compound & space group & case & functional & E$_{surf}$ [J/m²] \\
\hline
Li2BaMg2GeTe2 & R-3m & (10-17) surface & r2SCAN+rVV10 & 0.6 \\
Lu3CuO6 & P-1 & (012) surface & r2SCAN+U+rVV10 & 1.5 \\